[PBE0-D3(BJ)//ωB97X-D3(BJ)] exchange reaction Pt(CH2CHCH2)2(g) + Zn(C2H5)2(g) → Pt(CH2CHCH2)(C2H5)(g) + Zn(CH2CHCH2)(C2H5)(g) (remark: not checked against measurements; the saddle lies below the separated products): Δ‡H at 298 K (singlet PES, referenced to separated reactants) = 32.0 kJ mol⁻¹
[ωB97M-V/SMD//B3LYP-D4] Ge–O bond cleavage in GeCl2(OH)-OGeH3 (a cluster model of GeO2) by F⁻ in aqueous solution, 3 further explicit waters, etchant at 1 mol/L, associative path (remark: this method missed its lab check): electronic energy of the reactant complex relative to the isolated reactants = -51.6 kJ mol⁻¹, electronic energy of the first saddle point (Ge–F bond formation) measured from the separated reactants = -46.3 kJ mol⁻¹, electronic energy change from the separated reactants to the first intermediate (adduct) = -87.7 kJ mol⁻¹, E_elec of the Ge–O bond-forming transition state TS2 relative to the sum of the isolated reactant energies = -68.6 kJ mol⁻¹, electronic energy of the adduct intermediate IM2 with respect to the separated reactants = -80.9 kJ mol⁻¹, electronic energy of the third transition state (3 hydrogen transfers) with respect to the isolated reactants = -43.2 kJ mol⁻¹